First-principles data

Calculations on an O atom (bonded to 1 Ga and 3 Zn; 3.00 Å from the defect) at interstitial H (charge -1; as H on metal; nearest metals Zn at 1.6 Å, Zn at 1.8 Å, Zn at 1.9 Å, Zn at 3.3 Å and Zn at 3.4 Å) in amorphous Ga-Zn mixed oxide with a molar Ga-to-Zn ratio of 1:5 with HSE06 on r²SCAN geometries (remark: such values missed their lab check; a learned potential made the glass; usually not the lowest form at this charge) yield a ¹⁷O quadrupolar coupling constant C_Q of -2.94 MHz.
With r2SCAN, we obtain for an O atom (bonded to 2 In, 1 Ga and 1 Zn; 3.05 Å from the defect) at an O vacancy (charge +2; the missing O was bonded to 2 In and 1 Zn; nearest metals In at 2.2 Å, Ga at 2.4 Å, Zn at 2.7 Å, Ga at 3.0 Å and In at 3.0 Å) in InGaZnO₄ in the amorphous state (remark: such values missed their lab check; a learned potential made the glass) a ¹⁷O quadrupolar coupling constant C_Q of 1.40 MHz and an asymmetry parameter of the nuclear quadrupole interaction of 0.79.
Calculations on an O atom (bonded to 1 Ga and 2 Zn; 3.81 Å from the defect) at an O vacancy (charge +2; the missing O was bonded to 4 Zn; nearest metals Zn at 2.1 Å, Zn at 2.4 Å, Zn at 2.5 Å, Zn at 2.9 Å and Ga at 3.0 Å) in amorphous Ga-Zn mixed oxide with a molar Ga-to-Zn ratio of 1:2 with LAK on r²SCAN geometries (remark: such values missed their lab check; a learned potential made the glass; includes a lasting rearrangement of the glass) yield a ¹⁷O quadrupolar coupling constant C_Q of 4.90 MHz.
Calculations on an O atom (bonded to 1 In, 1 Ga and 1 Zn at 1.83 to 2.14 Å) in a-In–Ga–Zn–O with cation ratio In:Ga:Zn = 1:2:1 (defect-free, quenched sample 3) with HSE06 on r²SCAN geometries (remark: such values missed their lab check; a learned potential made the glass) yield a ¹⁷O quadrupolar coupling constant C_Q of 4.98 MHz.
Calculations on an O atom (bonded to 1 In, 1 Ga and 2 Zn at 1.93 to 2.26 Å) in a-In–Ga–Zn–O with cation ratio In:Ga:Zn = 1:3:2 (defect-free, quenched sample 2) with r²SCAN with semicore states (remark: such values missed their lab check; a learned potential made the glass) yield a ¹⁷O quadrupolar coupling constant C_Q of -3.35 MHz.
Calculations on an O atom (bonded to 2 In and 1 Ga at 1.90 to 2.14 Å) in amorphous In-Ga mixed oxide with a molar In-to-Ga ratio of 1:1 (defect-free, quenched sample 2) with r²SCAN with semicore states (remark: such values missed their lab check; a learned potential made the glass) yield a ¹⁷O quadrupolar coupling constant C_Q of 6.07 MHz.
With LAK on r²SCAN geometries, we obtain for an O atom (bonded to 2 Ga and 1 Zn; 3.44 Å from the defect) at an O vacancy holding two H (charge 0; as two H on metals; the missing O was bonded to 3 Ga; nearest metals Ga at 1.8 Å, Ga at 2.0 Å, Ga at 2.4 Å, Ga at 2.8 Å and Zn at 3.2 Å) in a-In–Ga–Zn–O with cation ratio In:Ga:Zn = 1:4:1 (remark: such values missed their lab check; a learned potential made the glass) a ¹⁷O quadrupolar coupling constant C_Q of 4.74 MHz.
With r2SCAN, we obtain for an O atom (bonded to 3 In and 1 Ga at 1.92 to 2.37 Å) in a-In–Ga–Zn–O with cation ratio In:Ga:Zn = 2:2:1 (defect-free, quenched sample 4) (remark: such values missed their lab check; a learned potential made the glass) a ¹⁷O quadrupolar coupling constant C_Q of 2.74 MHz and an asymmetry parameter of the nuclear quadrupole interaction of 0.82.